| Compound | Space group | Case | Functional | Remark | Result |
|---|---|---|---|---|---|
| intermetallic NiCuIn | Amm2, orthorhombic | - | HSE06 | - | atomic volume 16.3 Å³ per atom |
| intermetallic Rh3In | I4/mmm, tetragonal | - | vdW-DF-cx | - | electronic DOS in a window of about ±0.2 eV centered on the Fermi energy 1.060 states/eV per atom; Fermi-surface average of vF 1.927 10⁵ m/s |
| RhCu | P4/mmm | - | MACE-MPA-0 (machine-learned potential) | - | atomic volume 13.3 Å³ per atom |
| GaIn3As3Sb | P3m1, trigonal | - | B3PW91 | doubtful: the run may have ended in a false, metastable or unconverged electronic or spin state | theoretical VBM–CBM gap 0.47 eV |
| intermetallic NbRh | P4/mmm, tetragonal | (100)-plane biaxial strain: -0.8% | PBEsol+DMFT | - | largest long-lived d-shell local moment in the paramagnetic state 0.127 μ_B; largest instantaneous d-shell magnetic moment 1.728 μ_B; ratio of the quasiparticle effective mass to the band mass 1.126 |
| Si5C4Ge | I-4m2, tetragonal | - | PBEsol | - | electronic DOS in a window of about ±0.2 eV centered on the Fermi energy 0.126 states/eV per atom |
| CaHgF4 (calcium mercury fluoride) | P4/mmm, tetragonal | - | PET-MAD-S 1.6 (machine-learned potential) | - | Tr(κL)/3 at 300 K 2.911 W/m-K; lattice thermal conductivity perpendicular to the c axis at 300 K 3.052 W/m-K; lattice thermal conductivity κL along c at 300 K 2.630 W/m-K; orientation-averaged phonon thermal conductivity at 300 K for isotopically pure material 2.915 W/m-K |
| intermetallic LuAl | Pm-3m, cubic | - | LDA | - | ΔEf -0.41 eV per atom |